Calculated properties

formula & space group & method & formation energy from the elements [eV/atom] \\
\hline
tetragonal Mg$_{4}$NbO$_{5}$ & I4/m & r2SCAN & -2.45 \\
hexagonal SrPtP & P-6m2 & PBEsol & -1.12 \\
PbGe9 & R3m & HSE06 & 0.10 \\
V3MoO6 & R3 & PBEsol & -2.20 \\
cubic Y$_{3}$SnSb$_{4}$ & Pm-3m & LDA & -0.87 \\
tetragonal CaGaN & P4/nmm & MACE-MPA-0 (machine-learned potential) & -0.75 \\
rhombohedral SrPtCuZn & R3m & PET-OMat-S (machine-learned potential) & -0.50 \\
cubic HfAuCuIn & F-43m & MS1 & -0.37 \\
monoclinic ZrPtS$_{3}$Se & Cm & rVV10 & -0.93 \\
K2NaOBr & P4/mmm, #123 & MACE-MPA-0 (machine-learned potential) & -1.47 \\
orthorhombic NiSbSe & Pmn2$_{1}$ & PBEsol & -0.34 \\
monoclinic Sr$_{2}$GeSe$_{4}$ & P2$_{1}$/m & r2SCAN & -1.50 \\
tetragonal CaNb$_{2}$Ru$_{3}$ & P4/mmm & r2SCAN & -0.24 \\
rhombohedral In$_{4}$Ga$_{3}$As$_{7}$ & R3m & PBEsol & -0.22 \\
tetragonal CaZrTiPt$_{2}$ & I-4m2 & r2SCAN & -0.89 \\
monoclinic Sn$_{4}$Si$_{3}$Ge$_{3}$ & Cm & SevenNet-0 (machine-learned potential) & 0.09 \\